NbRh (space group P4/mmm, no. 123), sheared by +2.4% between the [100] and [001] axes / HSE06 hybrid DFT (remark: without LO-TO splitting) / highest zone-center phonon frequency: 225 cm-1
Cu₄S₃O (space group I-42m, no. 121), at 5 GPa / MS1 / density of states within about 0.2 eV of the Fermi level: 0.413 states/eV per atom